At the LAK on r2SCAN geometries level, AlAs (F-43m) at a substitutional Ge doping level of 6.8×10²⁰ cm⁻³ (Al-site dopant fraction x = 3.12%) (without spin-orbit coupling, periodic arrangement of neutral dopant atoms, undoped bulk r2SCAN cell dimensions) (remark: not checked against measurements) shows a mean energy of the minority-spin Ge s level in the conduction band (above the valence band edge) of 2.27 eV, a bottom of the minority-spin Ge s level in the conduction band (above the valence band edge) of 2.03 eV, a top of the minority-spin Ge s level in the conduction band (above the valence band edge) of 2.38 eV, a filling of the minority-spin Ge s level in the conduction band of 2 % and a share on Ge of the minority-spin Ge s level in the conduction band of 29 %.